| crystal | space group | case | functional | result |
|---|---|---|---|---|
| Zr3AlS | Cmcm | neutral S interstitial, 30-atom cell | PBEsol | density of states within about 0.4 eV of the Fermi level 0.624 states/eV per atom |
| YAu₂Ga₂ | I4/mmm | Al_Ga, 1-in-10 replacement | HSE06 | density of states within about 0.4 eV of the Fermi level 0.403 states/eV per atom |
| LaPd₄Ga | Cmmm | Sn_Ga, Sn doping level: 25% | HSE06 | density of states within about 0.4 eV of the Fermi level 0.306 states/eV per atom |
| HfZrNi2Ge4 | P4mm | Y substituting for Zr, 1 in 4 | HSE06 | density of states within about 0.4 eV of the Fermi level 0.399 states/eV per atom |
| EuAgCuGe2 | F222 | - | HSE06 | density of states within about 0.4 eV of the Fermi level 0.302 states/eV per atom; spin polarisation near the Fermi level 8.04 %; largest spin moment on one atom 6.938 μB |
| UScS₃ | Cmcm | Sb_S (site 1 of 2), Sb doping level: 16.7% | PBEsol | density of states within about 0.4 eV of the Fermi level 1.262 states/eV per atom; spin polarisation near the Fermi level 74.18 %; net spin moment of the cell 4.489 μB; largest spin moment on one atom 1.889 μB |
| Mg₄Ta₃TiN₈ | R3̄m | O_N (next to 3 Mg, 2 Ta and 1 Ti), 1-in-16 replacement | OFR2 | density of states within about 0.4 eV of the Fermi level 0.291 states/eV per atom |
| RhCo₆Ni₂Al₃ | Fmmm | - | r²SCAN+rVV10 | density of states within about 0.4 eV of the Fermi level 0.764 states/eV per atom; spin polarisation near the Fermi level -56.16 %; largest spin moment on one atom 1.913 μB |
| SnGeSi₆ | P3m1 | - | PBEsol | density of states within about 0.4 eV of the Fermi level 0.104 states/eV per atom |
| Hf₃TiSe₈ | P3̄m1 | - | LDA | density of states within about 0.4 eV of the Fermi level 0.219 states/eV per atom |
| Ti2Sn | P63/mmc | Pd substituting for Sn, 16.7% Pd | mBEEF | density of states within about 0.4 eV of the Fermi level 1.003 states/eV per atom |
| TiSnS2Se2 | Imm2 | In substituting for Ti, 1 in 6 | r²SCAN+rVV10 | density of states within about 0.4 eV of the Fermi level 0.283 states/eV per atom |